DFT results

compound & space group & method & net magnetic moment μ [μ_B/atom] \\
\hline
orthorhombic Pd1 S2 Ti1 & Pnma & r2SCAN+rVV10 & 0.0 \\
cubic Ni4 Si3 & I-43d & DFT-r2SCAN & 0.0 \\